Calculated properties

AgCu₃Bi₃ (I4mm, #107); MS1 (remark: doubtful: it includes the strain energy of another functional's geometry); formation enthalpy 0.20 eV atom⁻¹
Au₅YS₄ (P-1, #2); DFT (PBEsol); formation enthalpy -0.46 eV atom⁻¹
Pd₄InSn₂Sb (Pmm2, #25); PET-OMat-S (machine-learned potential); formation enthalpy -0.43 eV atom⁻¹
TaV2Ni6Mg3 (Cmmm); PET-OMat-S (machine-learned potential); formation enthalpy -0.15 eV atom⁻¹
Bi₈Te₃ (R-3m, #166); DFT (r2SCAN); formation enthalpy -0.12 eV atom⁻¹
Cu12Zn3Sn (P4/mmm); PET-OMAD-S (machine-learned potential); formation enthalpy -0.05 eV atom⁻¹
NaCdPS₄ (I-4, #82); SevenNet-0 (machine-learned potential); formation enthalpy -0.60 eV atom⁻¹
V₂Ti₃Hf₂N₇ (R3m, #160); DFT (r2SCAN); formation enthalpy -1.67 eV atom⁻¹
Sn₂MnTe₂F₂ (P-4m2, #115); hybrid DFT (HSE06); formation enthalpy -1.12 eV atom⁻¹
Nb₃Ru₃Ge₂Si (P31m, #157); PET-OMat-S (machine-learned potential); formation enthalpy -0.50 eV atom⁻¹
MnCoBi₃ (Cmmm, #65); PET-OMat-S (machine-learned potential) (remark: doubtful: it includes the strain energy of another functional's geometry); formation enthalpy 0.10 eV atom⁻¹
V₂PtPdGa₂ (P-6m2, #187); SevenNet-l3i5 (machine-learned potential) (remark: not the ground state); formation enthalpy -0.44 eV atom⁻¹